According to HSE06, PbFI (P4/nmm, no. 129) has a calculated bandgap of 2.61 eV.